When trigonal intermetallic Fe4Ir7Ni in P-3m1 is calculated with DFT (PBEsol), the D(E) averaged from about 0.4 eV below to about 0.4 eV above EF is 1.157 states/eV per atom, the near-EF spin polarization is 7.57 %, the G_Hill is 174.0 GPa, the VRH-averaged elastic modulus E is 433.3 GPa, the c11 is 565.4 GPa and the c12 is 168.3 GPa.
When a neutral P vacancy in LaIr2GeP in P4/nmm (30-atom cell) is calculated with r2SCAN meta-GGA, the D(E) averaged from about 0.4 eV below to about 0.4 eV above EF is 0.476 states/eV per atom.
When monoclinic intermetallic AgCu7 in P2/m is calculated with r2SCAN meta-GGA, the D(E) averaged from about 0.4 eV below to about 0.4 eV above EF is 0.278 states/eV per atom.
When CoNiCu2 in P2/m is calculated with HSE06 hybrid DFT, the D(E) averaged from about 0.4 eV below to about 0.4 eV above EF is 0.309 states/eV per atom, the near-EF spin polarization is -32.86 % and the maximum spin magnetic moment on a single atom is 2.134 μB.
When a Si substitutional on Ge (next to 6 Co and 3 Ti) in trigonal titanium cobalt germanide TiCoGe in P31m (1 in 9) is calculated with DFT-LDA, the D(E) averaged from about 0.4 eV below to about 0.4 eV above EF is 0.806 states/eV per atom, the near-EF spin polarization is 1.36 %, the total spin magnetic moment of the cell is 0.840 μB and the maximum spin magnetic moment on a single atom is 0.136 μB.
We ran r2SCAN meta-GGA on 1T-ZrTe2 and found that its D(E) averaged from about 0.4 eV below to about 0.4 eV above EF is 0.247 states/eV per atom.
When a neutral Mo vacancy (next to 5 S and 1 Se) in NbMo3S7Se in Cm (24-atom cell) is calculated with BEEF-vdW (remark: doubtful: the cell, or its vacuum, may be too small for this result), the D(E) averaged from about 0.4 eV below to about 0.4 eV above EF is 0.443 states/eV per atom.
We ran DFT (PBEsol) on a neutral Y-on-Pd antisite (site 4 of 4) in Y2TaPd9 in P4/mmm (24-atom cell) and found that its D(E) averaged from about 0.4 eV below to about 0.4 eV above EF is 0.402 states/eV per atom.